crystal & case & method & remark & result \\
\hline
C2H4 on unpassivated C54-TiSi2(001) & intact molecule, surface coverage 0.64 nm^-2 & optB88-vdW & the thin slab distorts; the surface is metastable, as it has a lower form & shortest adsorbate–surface C–Si distance 1.97 Å \\
gas-phase reaction [Be(NH2)2]2 → 2 Be(NH2)2 & - & a collision-limit estimate on r2SCAN-D4//PBE0-D3(BJ) & not checked against measurements & log10 of an upper bound on the high-pressure rate constant in s⁻¹ at 200 °C -4.2; log10 of an upper bound on the high-pressure rate constant in s⁻¹ at 300 °C -0.2; log10 of an upper bound on the high-pressure rate constant in s⁻¹ at 400 °C 2.6 \\
a single Mo adatom at a close-packed step, with Ti in every second site of its edge, of Mo(110) & - & r2SCAN+rVV10 & this method missed its lab check on barriers; the adatom is metastable, as it's lower once it enters or rearranges the surface; the program warned about an electronic state; the slab's magnetism may be an artefact; the added element's arrangement is assumed & activation energy for adatom hopping on the upper terrace 0.708 eV; barrier for adatom descent by rolling over the step edge, from the upper-edge site 2.276 eV; Ehrlich-Schwoebel (ES) barrier, hopping mechanism, as descent saddle minus terrace saddle 1.815 eV; step-down diffusion barrier via atomic exchange, relative to the upper-edge site 0.710 eV; ESB for descent by exchange (descent transition state relative to terrace transition state) 0.249 eV \\
a-SiO2 terminated by OH at an areal density of 4.1 nm⁻² & band of the bend of OH bonded to Si (mixed with the Si-O stretch of OH bonded to Si; motion of the slab's own bonds; the higher in wavenumber of 2 such; one mode per cell) at the reacting site after the step O-H* + O-SiMe2(NMe2)* → (O)2SiMe2* + HNMe2 (earlier: SiMe2(NMe2)2 binds at O-H and loses NMe2 as HNMe2), in-plane cell area of 1.5 nm² & GGA-PBEsol & such values missed their lab check in r2SCAN+rVV10; one small patch, and a learned potential made the glass; the product may have lower forms & band position (harmonic approximation) 1046 cm^-1 \\
intermediate in the aqueous cleavage of the Ge-O bond of GeH3-OH by H2O2 (keeping its O-O bond) & 3 further explicit waters, etchant at 1 mol/L, associative path; at this point: adduct & ωB97M-V/SMD//B3LYP-D4 & - & Wiberg bond index (WBI) for the Ge-O bond to the departing group 0.17; charge of the central Ge in Knizia's intrinsic atomic orbital scheme 0.78 e; IAO charge q(O) of the leaving atom -0.77 e \\
Al2O3 & recoiling O atom, corundum structure, bonded to 4 Al, 190-atom cell at 0 K, kicked about 3° off [0001], 49° from pointing at a bonded neighbour, on a line that passes 0.3 Å from the O atom 4.3 Å ahead & r2SCAN molecular dynamics & - & largest single-atom E_kin excluding the struck atom, following a recoil of 11.9 eV 1.6 eV; largest single-atom E_kin excluding the struck atom, following a recoil of 14.3 eV 2.2 eV; largest single-atom E_kin excluding the struck atom, following a recoil of 17.2 eV 2.9 eV; largest single-atom E_kin excluding the struck atom, following a recoil of 20.6 eV 3.7 eV; largest single-atom E_kin excluding the struck atom, following a recoil of 24.8 eV 4.0 eV; largest single-atom E_kin excluding the struck atom, following a recoil of 29.7 eV 3.4 eV \\
dissociation of adsorbed SiHI2 into SiHI* and I* on Si-terminated NbSi2(10-12) & - & harmonic transition-state theory on rev-vdW-DF2 & this method missed its lab check on barriers; no saddle, as the path falls straight to the products & log₁₀ of the forward rate constant kf (s⁻¹) at 200 °C 11.8; log₁₀ of the forward rate constant kf (s⁻¹) at 300 °C 11.8; log₁₀ of the forward rate constant kf (s⁻¹) at 400 °C 11.9; log10 of the backward rate constant in site⁻¹ s⁻¹ at 300 °C and unit coverages 4.7 \\
the gas-phase dissociation MoOS → MoS + O & - & r2SCAN-D4//ωB97X-D3(BJ) & not checked against measurements & dissociation energy at 0 K 6.43 eV \\
gaseous Zr(SiCl3)Cl2 & name: dichloro(trichlorosilyl)zirconium & ωB97M-V//ωB97X-D3(BJ) & not checked against measurements & adiabatic ionisation potential (AIP) for forming the rearranged cation 6.96 eV \\
gas-phase dissociative ionization e⁻ + MgEtCl → MgEt⁺ + Cl + 2 e⁻ & - & ωB97M-V//ωB97X-D3(BJ) & not checked against measurements & thermodynamic threshold energy at 0 K 11.31 eV \\
intermediate of the gas-phase oxidative addition Rh(C2H4)Cp + H2 → RhH2(C2H4)Cp & spin singlet, original and newly formed bonds coexisting & r2SCAN-D4//ωB97X-D3(BJ) & not checked against measurements & H(298 K) − ΣH(free reactants, 298 K) -112.4 kJ mol⁻¹ \\
B4 zinc(II) oxide & point defect P_Zn, charge +3, defect conc. 1E20 cm-3, w/o free-carrier scattering & r2SCAN + T-matrix and Boltzmann transport & this method missed its lab check on dopants that give free carriers; the defect's scattering is probably a little low & average phonon-defect scattering rate at 1.5 THz due to force-constant changes only 8.7 ns⁻¹; average phonon-defect scattering rate at 2 THz due to force-constant changes only 120 ns⁻¹; average phonon-defect scattering rate at 3 THz due to force-constant changes only 130 ns⁻¹; average phonon-defect scattering rate at 4 THz due to force-constant changes only 130 ns⁻¹ \\